Simulation summary

CrRuP (No. 62), +0.8% equibiaxial strain in (001)
functional: SevenNet-l3i5 (machine-learned potential)
E_strain: 0.920 meV/atom
mean in-plane stress (negative in compression): 1.434 GPa

Sc5Co4Pd (No. 123), -1% equibiaxial strain in (001)
functional: r2SCAN
remark: doubtful
E_strain: 2.212 meV/atom

Sr6Pt2Au (No. 162), +1.2% equibiaxial strain in (0001)
functional: optB88-vdW
E_strain: 1.553 meV/atom
mean in-plane stress (negative in compression): 0.495 GPa

magnesium orthotitanate (Mg2TiO4) (No. 74), -2.4% biaxial (010) strain at constant perpendicular cell length
functional: rigid-ion Morse (force field)
E_strain: 13.91 meV/atom
mean in-plane stress (negative in compression): -8.969 GPa

Pd8Sn2Bi (No. 12), under uniaxial strain of +1.6% in the [100] direction, other dimensions fixed
functional: PET-OMAD-S (machine-learned potential)
E_strain: 2.166 meV/atom
tension-positive uniaxial stress: 2.575 GPa

IrNi3Ge2Si2 (No. 6), +2.4% uniaxial strain parallel to [001]
functional: PET-OMat-S (machine-learned potential)
E_strain: 2.756 meV/atom
tension-positive uniaxial stress: 2.739 GPa

Hg4STe3 (P-43m), +0.75% biaxial strain in the (001) plane
functional: r2SCAN
E_strain: 0.316 meV/atom
mean in-plane stress (negative in compression): 0.239 GPa

Ni3CuAl2 (No. 156), -1.2% equibiaxial strain in (11-20)
functional: MACE-MPA-0 (machine-learned potential)
E_strain: 2.926 meV/atom
mean in-plane stress (negative in compression): -3.227 GPa